According to r2SCAN, Hf2TaC2 in R-3m has a volume of 14.1 Å³/atom.